Calculated properties

At the r²SCAN+rVV10//rev-vdW-DF2 level, CH3CH2OH* → CH3CHOH* + H* on ethylbenzene-precovered Mo(110) (1.7 molecules/nm²) (1.75 nm² cell, PhEt: ethylbenzene) (remark: the same calculation in rev-vdW-DF2 missed its lab check on clean surfaces' barriers; the search may have missed a lower arrangement of the layer; any barrier to entering the layer is left out) shows a saddle-point energy with respect to the gaseous reactant of -0.17 eV.
At the hybrid DFT (HSE06) level, interstitial oxygen near the interface between amorphous HfO2 and the underlying amorphous In2O3 (layer: amorphous In2O3, distance from interface 2: 2.3 Å, bonded atoms: 1 In + 1 O (charge +2), 3 In (charge -2)) (remark: one site in one model; the glass itself may hold the carrier; the defect moves or rebonds away from this site; not converged with the cell's size; its depth differs with its charge; this method missed its lab check) shows a defect level (0/-2) above EV of a-In2O3 of 1.99 eV, an EC − Et (0/-2, a-In2O3) of 0.04 eV, a defect level (0/-2) above EV of a-HfO2 of 2.03 eV and an EC − Et (0/-2, a-HfO2) of 3.52 eV.
At the HSE06 (relaxed in HSE06) level, interstitial H in amorphous In-Ga-Zn oxide (In:Ga:Zn = 1:1:4) (156-atom sample no. 5, Fermi level at the conduction band minimum, against ½H2) (remark: a learned potential made the glass; the activation energy is too high, to judge by measurements) shows a formation plus migration energy for long-range diffusion, from the lowest-energy site, charge state +1 of 0.39 eV.
According to DFT (PBEsol), interstitial Mn in α-Al2O3 (R-3c) (in the lowest form on its migration path) (remark: a rival form or path lies close; not checked against measurements) has a ΔV_rel (q = +1, EF = EV) of 9.2 Å3 and a relaxation volume in charge state +1 with the Fermi level at the conduction band minimum of 17.4 Å3.
According to DFT (r2SCAN), an extra K atom in amorphous W39Si23N38 (relaxed from the largest voids, mean over sites) (remark: a learned potential made the glass) has a QTAIM charge of K at the saddle point of the hop with the smallest migration barrier of 0.68 e, a volume assigned to potassium by Bader partitioning at the transition state of the lowest-activation-energy hop of 14.1 Å3, a local moment on the K atom at the top of the lowest migration barrier of 0 μ_B and a minimum K–neighbour separation at the saddle point of the most facile hop of 2.34 angstrom.
According to DFT (r2SCAN), nickel diffusing by the vacancy mechanism in zirconium monocarbide (Fm-3m, cubic) (substitutional on the C site, paired with a C vacancy, chemical potentials limited by the elemental phases or spontaneous vacancy formation, competing compounds neglected) (remark: this method missed its lab check; diffusion in real samples may be far faster) has a Zr-rich activation energy for diffusion via equilibrium vacancies of 2.54 eV and a C-rich activation energy for diffusion via equilibrium vacancies of 3.68 eV.
At the DFT (r2SCAN) level, layered hexagonal GaN alloyed with Lu (33.3% of the cation sublattice), flat layers imposed (pinned to the wurtzite polymorph's (0001) surface mesh, biaxial in-plane strain of -2%, cation disorder from a single Ga32Lu16N48 SQS) (remark: not checked against measurements) shows an a-axis length of 3.298 angstrom and a c-axis lattice constant of 5.542 angstrom.
According to LAK on r²SCAN geometries, an O atom (bonded to 2 In and 1 Ga; 3.86 Å from the defect) at interstitial H (charge +1; as a hydroxyl; nearest metals In at 2.6 Å, In at 2.6 Å, Zn at 2.7 Å, In at 2.8 Å and In at 3.3 Å) in a-InGaZnO (In:Ga:Zn = 10:1:1) (remark: such values missed their lab check; a learned potential made the glass) has a ¹⁷O quadrupolar coupling constant C_Q of 4.37 MHz.
At the B3LYP-D4/C-PCM with no outer waters level, aqueous [Ag(C2H7NO)2]⁺ (distorted T-shaped, singlet, ligand bound by 1 alcohol OH and 2 amine N, protonated at alcohol O and coordinated alcohol O; ligand, in any protonation state: ethanolamine) shows a maximum harmonic frequency ω_max of 3776 cm⁻¹.
According to harmonic transition-state theory on rev-vdW-DF2, the reaction Ir(MeCp)(cod)* → Ir(cod)* + (MeCp)* on Ir(111) precovered with 7.4 O per nm² (1.61 nm² cell, cod: 1,5-cyclooctadiene) (remark: this method missed its lab check on clean surfaces' barriers; includes a transfer of charge that depends on the cell, and is probably overstated; DFT didn't follow the whole path; may be too fast, as any rise to the separated fragments isn't counted) has a log10 of the forward rate constant in s⁻¹ at 200 °C of -2.1, a log10 of the forward rate constant in s⁻¹ at 300 °C of 0.6 and a log10 of the forward rate constant in s⁻¹ at 400 °C of 2.4.
According to PBEsol on rescaled r²SCAN geometries, brittle cleavage along a (111) sheet of P solutes occupying Ge lattice sites in germanium (Fd-3m, cubic) (phosphorus sheet concentration 1.79/nm², equivalent to 1 in every 4 primitive planar cells, neutral supercell, split at an interlayer distance of 2.46 Å) (remark: not checked against measurements) has a change in the work of rigid separation from the pure host value, per phosphorus atom of -1.07 eV, a maximum traction under rigid separation (estimated at the r2SCAN peak-traction opening) of 14.2 GPa and a relative change in maximum cleavage stress with respect to the pristine crystal, estimated at the separation where the r²SCAN traction peaks of -10.5 %.
At the ωB97M-V//r²SCAN+rVV10 level, the reaction O-H* + O-VO(OiPr)2* → (O)2VO(OiPr)* + iPrOH (later ligand exchange; following O-H* + VO(OiPr)3 → O-VO(OiPr)2* + iPrOH; the grafted V is bonded to one O of the surface) on amorphous SiO2 with 4.1×10¹⁴ OH/cm² (1.45 nm² slab cell) (remark: not checked against measurements; one patch of a glass that a learned potential made) shows a reaction energy to the separated products of 1.14 eV, an E_rxn, adsorbed final state, no desorption of 0.51 eV and an energy required to desorb the gaseous product of 0.63 eV.
According to DFT (r2SCAN), S bound to the Al vacancy in ScAl (Pm-3m, cubic) (S coordinated by 1 Al and 4 Sc) has a d_min(S-Al) of 2.34 angstrom, a d_min(S-Sc) of 2.46 angstrom and an off-center displacement of S from the vacancy at the nearest ideal Al site of 1.15 angstrom.
According to r²SCAN on HSE06 geometries, substitutional sulfur on the oxygen site paired with substitutional carbon on the oxygen site in monoclinic hafnium dioxide (charge -1, spin 1/2, on the O site with 4 Hf at a mean 2.20 Å and the O site with 3 Hf at a mean 2.08 Å, about C1 symmetry, nucleus: S with 4 Hf at 2.37 to 3.02 Å, 1 C at 2.39 Å and 1 O at 2.70 Å, part of the defect, 2.39 Å from the atom with the most spin) (remark: this charge is never the stable one; the isotropic part lacks core polarization) has a ³³S Fermi contact hyperfine coupling of 63.8 MHz and a ³³S anisotropic hf interaction constant b (A_parallel = a_iso + 2b) of 19.2 MHz.
At the B3LYP-D4/C-PCM with no outer waters level, aqueous-phase [Mo(C2H3O2)(OH)3(H2O)2] (distorted octahedral, triplet, ligand bound by 1 carboxyl O; ligand, in any protonation state: acetate) shows a maximum harmonic frequency ω_max of 3827 cm⁻¹.
According to DFT (r2SCAN), substitutional Mn on Sc sites at the Al3Sc(111)/TiN(111) interface (Ti-terminated TiN) (most favorable segregation site, 1 solute per 0.87 nm², supercell with 1:4 surface cells, rotation angle 0°, in-plane strains in TiN of -3.4% and -3.4%) (remark: an idealized interface, with no sites tried inside the TiN) has a nearest Al neighbor distance of the Mn solute of 2.76 angstrom, a nearest Ti neighbor distance of the Mn solute of 2.95 angstrom, a μ_Hirshfeld(Mn solute) of 3.56 μ_B and a Voronoi cell volume of the Mn solute of 16.3 Å3.
According to rev-vdW-DF2, atomic Cl adsorbed on Si-terminated IrSi(011) (axes b < a < c) precovered with 5.1 F per nm² (simulation cell of 1.57 nm² in the surface plane) has a q_Bader(ads) of -0.32 e, a Δφ on adsorption of -0.02 eV and a highest harmonic wavenumber of the adsorbate of 255 cm⁻¹.
According to r²SCAN on HSE06 geometries, substitutional lanthanum on the zirconium site paired with substitutional chlorine on the oxygen site in monoclinic zirconium oxide (charge state +1, total spin 1/2, O site with CN = 3 (avg. O–Zr 2.09 Å), point group ≈ C1) (remark: this charge is never the stable one) has a total spin-up minus spin-down population of the Cl atoms of 0.16 electrons, a total spin-up minus spin-down population of the La atoms of 0.00 electrons, a total spin-up minus spin-down population of the O atoms of 0.85 electrons and a total spin-up minus spin-down population of the Zr atoms of -0.01 electrons.
At the hybrid DFT (HSE06) level, Mg on Ga's site next to Zn on Ga's site in beta-Ga2O3 (C2/m) (charge 0, spin 1, on the Ga site with 4 O at a mean 1.84 Å and the Ga site with 6 O at a mean 2.00 Å, about C1 symmetry, nucleus: O with 2 Ga at 1.90 to 2.06 Å and 1 Zn at 2.01 Å, 3.15 Å from the atom with the most spin) (remark: the ground state is unsure) shows a p-orbital spin population in the atom's PAW sphere of 0.608 electrons.
According to r²SCAN with HSE06 band edges + a hydrogenic model with r²SCAN's band mass, substitutional selenium on the phosphorus site in ordered Ga0.75Al0.25P (P-43m, cubic) (alloy with ordered site occupancies) (remark: this method missed its lab check) has a trap level Et − Ev (0/+1) of 2.25 eV and a trap depth Ec − Et (0/+1) of 0.04 eV.
At the hybrid DFT (HSE06) level, Pt on Ge's site in Ge4Se3S (P-1) (an ordered alloy, on the 2i site with 1 S + 2 Se neighbours at a mean 2.53 Å) (remark: spin-orbit coupling matters here, and is left out; less sure for a partly filled d or f shell; a charge may not be stable) shows a trap level Et − Ev (0/+1) of 0.11 eV and a trap depth Ec − Et (0/+1) of 1.36 eV.
At the G0W0@ωB97X-D3(BJ)//ωB97X-D3(BJ) level, gaseous SiH(NMe2)2 (name: bis(dimethylamido)hydridosilicon) (remark: not checked against measurements) shows a binding energy of occupied level 7, counted from the highest, with levels of like energy grouped of 12.3 eV, a binding energy of occupied level 8, counted from the highest, with levels of like energy grouped of 12.4 eV, a binding energy of occupied level 9, counted from the highest, with levels of like energy grouped of 13.2 eV, a binding energy of occupied level 10, counted from the highest, with levels of like energy grouped of 13.9 eV, a binding energy of occupied level 11, counted from the highest, with levels of like energy grouped of 14.1 eV and a binding energy of occupied level 12, counted from the highest, with levels of like energy grouped of 15.1 eV.
At the B3LYP-D4/C-PCM level, the first intermediate in the aqueous oxidation of the Cd-Te bond of Cd(OH)(H2O)2-TeH (a cluster model of CdTe) by Br2 (3 further explicit waters, etchant at 1 mol/L, multistep oxidation; at this point: with the bond whole and no new group other than water on the metal) shows a r(Cd–Te_leaving) of 2.820 angstrom.
According to B3LYP-D4/C-PCM with no outer waters, aqueous [Ce(C2O4)3(H2O)2]³⁻ (distorted dodecahedral, doublet, ligand bound by 6 carboxyl O; ligand, in any protonation state: oxalate) has an O–H bond length for the most positively charged H of 0.970 angstrom, a vibrational ZPE of 321.2 kJ mol⁻¹ and a CN(Ce) of 8.
At the DFT (r2SCAN) level, Ge_Al substitutional defect at a 90° Shockley partial with Sb core in aluminium antimonide (F-43m, cubic) (Burgers vector 1/6⟨112⟩, line along ⟨110⟩, glide plane (111), core structure: glide set, with the double-period reconstruction, one defect per 17.5 Å of line) (remark: this method missed its lab check in Si) shows a defect–dislocation binding energy for q = 0, positive for attraction of 0.40 eV.
At the ωB97M-V/C-PCM//B3LYP-D4 level, Ti–N bond cleavage in TiF3-NH2 (a cluster model of an oxidized titanium nitride surface) by HF in aqueous solution (microsolvated by 3 extra waters, 1 mol/L etchant, metal binds the entering ligand first) (remark: this method missed its lab check; the change with temperature is unreliable; the metal has fewer neighbors than in many solids, so may react far more easily than its film; the metal may hold too few waters; ωB97M-V's barriers on metals are below measured ones) shows a log10 of the reaction rate per bond in 1/s from the Eyring equation at 80 °C with 1 M etchant of 3.3.
According to optB88-vdW//rev-vdW-DF2, the formation of Ni(CH2CHCH2)(CH2CHCH)* and H* from Ni(CH2CHCH2)2* on the Al/Ni-terminated NiAl(110) slab with CH2CHCH2 preadsorbed at a surface density of 2.1 nm⁻² (simulation cell of 0.94 nm² in the surface plane) (remark: the same calculation in rev-vdW-DF2 missed its lab check on clean surfaces' barriers; any barrier to entering the layer is left out) has a saddle-point energy with respect to the gaseous reactant of -0.17 eV.
According to DFT (PBEsol), polar orthorhombic Hf0.5Zr0.5O2 (space group Pca2_1) with 3.12% of the cations replaced by Sc and 3.12% by P (zero stress, single Hf15Zr15ScPO64 SQS cell, homogeneous polarization switching with polar and spacer layers interchanged) (remark: not checked against measurements) has a polarization reversal barrier of 81.6 meV per formula unit, an energy difference between the reversed and initial states at fixed dopant positions of -4.5 meV per formula unit and a switched charge density along c divided by two (Ps) of 48.5 μC/cm2.
At the r²SCAN+rVV10 level, a N3≡Si• dangling bond near the Si3N4/GaN(1-100) interface (4.5 Å into the amorphous Si3N4 from interface 1, total charge 0, reaction: Si• + H2 → Si-H + H) (remark: one path at one site in one model; the released atom ends up bonded, not free; not checked against measurements) shows a forward energy barrier of 0.44 eV.
According to r²SCAN molecular dynamics, one impact of a neutral 50 eV Ar atom on clean MgO(100) surface (normally incident, impact parameters 0.62 Å (O, at the top) and 1.48 Å (Mg, at the top), 0 K, depth zero at the highest host atom, positive inward, negative outward) (remark: one trajectory, not a mean) has a ΔE_pot(t = 24.6 fs) of 19.12 eV, a ΔE_pot(t = 33.9 fs) of 22.19 eV, a ΔE_pot(t = 88.4 fs) of 32.02 eV, a ΔE_pot(t = 148.2 fs) of 27.15 eV, a ΔE_pot(t = 192.1 fs) of 26.66 eV and a ΔE_pot(t = 264.1 fs) of 25.23 eV.
At the RPBE on rescaled r²SCAN geometries level, He trapped at a vacancy of V in VSi2 (P6222) (remark: not checked against measurements) shows a log₁₀ cv for 50% He trapping at 100 °C (cv in vacancies per host atom) of -49.4, a log₁₀ cv for 50% He trapping at 400 °C (cv in vacancies per host atom) of -27.3 and a log₁₀ cv for 50% He trapping at 800 °C (cv in vacancies per host atom) of -17.0.
According to LAK on r²SCAN geometries, an O atom (bonded to 2 In, 1 Ga and 1 Zn; 2.57 Å from the defect) at an O vacancy (charge +2; the missing O was bonded to 3 In; nearest metals In at 2.1 Å, In at 2.2 Å, In at 2.4 Å, Ga at 3.2 Å and In at 3.3 Å) in amorphous InGaZnO4 (remark: such values missed their lab check; a learned potential made the glass) has a ¹⁷O quadrupolar coupling constant C_Q of -3.39 MHz.